Calculated properties

r²SCAN gives oxygen vacancy (V_O) in amorphous indium gallium zinc oxide with In:Ga:Zn = 10:1:1 (number of atoms: 177, sample index: 5) (remark: a learned potential made the glass; not checked against measurements; the RPA puts such levels lower in energy; the neutral vacancy may ionise in a larger cell) a CTL (+2/0) depth from the CBM, most stable site at each charge of -0.54 eV. HSE06 predicts that interstitial O in amorphous In-Ga-Zn oxide (In:Ga:Zn = 3:1:2) (at a site where it rests at charge 0 as a peroxide ion, with O bonded to In at 2.12 Å, In at 2.20 Å, and O bonded to Zn at 2.03 Å, In at 2.19 Å, In at 2.27 Å) (remark: a learned potential made the glass; not checked against measurements, and a related check on crystals missed; a single hole may be bound too weakly; one site in one model) has a (0/-1) level's depth below the conduction band minimum of 0.66 eV, a (-1/-2) level's depth below the conduction band minimum of 0.83 eV, a (0/-1) level relative to the valence band maximum of 1.57 eV and a (-1/-2) level relative to the valence band maximum of 1.40 eV. HISS predicts that O-site N in amorphous In-Ga mixed oxide ([In]:[Ga] = 1:1) (oxygen site, original nearest neighbors: Ga 2.02 Å, In 2.09 Å, In 2.17 Å, In 2.33 Å) (remark: a learned potential made the glass; not checked against measurements, and a related check on crystals missed; a single hole may be bound too weakly; one site in one model) has a (+1/0) level's depth below the conduction band minimum of 1.74 eV, a (0/-1) level's depth below the conduction band minimum of 2.09 eV, a (+1/0) level relative to the valence band maximum of 2.05 eV and a (0/-1) level relative to the valence band maximum of 1.70 eV. DD-PBE0 predicts that interstitial O in amorphous Ga-Zn oxide (Ga:Zn = 5:1) (at a site where it rests at charge 0 as a peroxide ion, with O bonded to Ga at 1.94 Å, Ga at 2.03 Å, and O bonded to Ga at 1.91 Å, Ga at 2.08 Å) (remark: a learned potential made the glass; not checked against measurements, and a related check on crystals missed; a single hole may be bound too weakly; one site in one model; a lower form of another sort isn't counted) has a (0/-1) level's depth below the conduction band minimum of 1.85 eV, a (-1/-2) level's depth below the conduction band minimum of 2.87 eV, a (0/-1) level relative to the valence band maximum of 2.80 eV and a (-1/-2) level relative to the valence band maximum of 1.78 eV. HISS gives oxygen vacancy, low-density amorphous InGaZnO4, 5.24 g/cc (average over sites) (remark: a learned potential made the glass; not checked against measurements) a (+2/0) level's depth below the conduction band minimum of 0.52 eV, an EC − ε(+2/0) after any downhill hop in each charge state of 0.35 eV and a +2/0 thermodynamic charge-state transition level below the conduction band minimum, one site for both charges of 0.58 eV. HSE06 (relaxed in HSE06) predicts that oxygen vacancy (V_O) in amorphous indium gallium zinc oxide with In:Ga:Zn = 5:1:6 (number of atoms: 162, sample index: 7) (remark: a learned potential made the glass; not checked against measurements; the RPA puts such levels lower in energy; corrected for the glass's own relaxation) has a CTL (+2/0) depth from the CBM, most stable site at each charge of -0.48 eV. HSE06 gives N on O's site in amorphous Ga-Zn oxide (Ga:Zn = 1:5) (mean over 4 sites with 1 Ga + 3 Zn around the replaced O) (remark: a learned potential made the glass; not checked against measurements, and a related check on crystals missed; a single hole may be bound too weakly) a (+1/0) level's depth below the conduction band minimum of 1.19 eV, a (0/-1) level's depth below the conduction band minimum of 1.18 eV, a (+1/0) level relative to the valence band maximum of 1.33 eV and a (0/-1) level relative to the valence band maximum of 1.34 eV. HISS gives the N_O defect in a-In-Ga-Zn-O with a cation ratio of In:Ga:Zn = 5:1:3 (O position, pre-defect bond distances (Å): 1.99 (Zn), 2.08 (In), 2.12 (Zn), 2.19 (In)) (remark: a learned potential made the glass; not checked against measurements, and a related check on crystals missed; a single hole may be bound too weakly; one site in one model; may include the glass's own relaxation) a (+1/0) level's depth below the conduction band minimum of 0.99 eV, a (0/-1) level's depth below the conduction band minimum of 0.92 eV, a (+1/0) level relative to the valence band maximum of 2.09 eV and a (0/-1) level relative to the valence band maximum of 2.15 eV. HISS predicts that N on O's site in amorphous In-Ga-Zn oxide (In:Ga:Zn = 4:2:3) (at an O site originally bonded to Ga at 1.88 Å, Zn at 2.05 Å, Zn at 2.06 Å, In at 2.41 Å) (remark: a learned potential made the glass; not checked against measurements, and a related check on crystals missed; one site in one model) has a (+1/-1) level's depth below the conduction band minimum of 1.48 eV and a (+1/-1) level relative to the valence band maximum of 1.83 eV. HISS gives a single H substituting for one O in amorphous In–Zn oxide of composition In:Zn = 2:1 (average over sites) (remark: a learned potential made the glass; not checked against measurements; leaves out sites that trap nothing, so probably too deep for the whole film; some of its traps are shallow in r2SCAN, and may ionise in a larger cell) a (+1/-1) level's depth below the conduction band minimum of -0.82 eV and an EC − ε(+1/-1) after any downhill hop in each charge state of -0.95 eV. r²SCAN gives substitutional hydrogen on an oxygen site, H_O, in amorphous indium gallium zinc oxide (In:Ga:Zn = 1:4:1) (average over sites) (remark: a learned potential made the glass; not checked against measurements; the RPA puts such levels lower in energy; some of its traps are shallow in r2SCAN, and may ionise in a larger cell) a (+1/-1) level's depth below the conduction band minimum of -0.73 eV and an EC − ε(+1/-1) after any downhill hop in each charge state of -0.79 eV. DD-PBE0 gives interstitial O in amorphous In-Ga-Zn oxide (In:Ga:Zn = 1:2:1) (at a site where it rests at charge 0 as a peroxide ion, with O bonded to In at 2.11 Å, Zn at 2.11 Å, and O bonded to Ga at 1.85 Å, In at 2.32 Å) (remark: a learned potential made the glass; not checked against measurements, and a related check on crystals missed; a single hole may be bound too weakly; one site in one model) a (0/-1) level's depth below the conduction band minimum of 1.50 eV, a (-1/-2) level's depth below the conduction band minimum of 2.13 eV, a (0/-1) level relative to the valence band maximum of 2.44 eV and a (-1/-2) level relative to the valence band maximum of 1.80 eV. DD-PBE0 gives the F_O defect in a-In-Ga-Zn-O with a cation ratio of In:Ga:Zn = 3:1:1 (site: O, original bond lengths: O–Zn 2.00 and 2.06 Å, O–In 2.12 and 2.21 Å) (remark: a learned potential made the glass; not checked against measurements; one site in one model) a (+1/-1) level's depth below the conduction band minimum of -0.58 eV. HSE06 gives O-site N in amorphous In-Zn mixed oxide ([In]:[Zn] = 5:1) (O site originally coordinated by three In atoms at 2.09, 2.10 and 2.16 Å) (remark: a learned potential made the glass; not checked against measurements, and a related check on crystals missed; the RPA puts such levels lower in energy; one site in one model; may include the glass's own relaxation) a (+1/-1) level's depth below the conduction band minimum of 0.17 eV. DD-PBE0 predicts that an interstitial O2 molecule in amorphous In-Ga-Zn oxide (In:Ga:Zn = 1:3:6) (at a site beside a void where it rests at charge 0 as a triplet O2 molecule, with O bonded to Zn at 2.32 Å, and O bonded to no metal) (remark: a learned potential made the glass; not checked against measurements, and a related check on crystals missed; one site in one model; includes a lasting rearrangement of the glass) has a (0/-2) level's depth below the conduction band minimum of 1.40 eV and a (-1/-2) level's depth below the conduction band minimum of 1.15 eV. HSE06 predicts that substitutional hydrogen on an oxygen site, H_O, in amorphous indium gallium zinc oxide (In:Ga:Zn = 1:1:4) (average over sites) (remark: a learned potential made the glass; not checked against measurements; the RPA puts such levels lower in energy; some of its traps are shallow in r2SCAN, and may ionise in a larger cell) has a (+1/-1) level's depth below the conduction band minimum of -0.69 eV and an EC − ε(+1/-1) after any downhill hop in each charge state of -0.75 eV.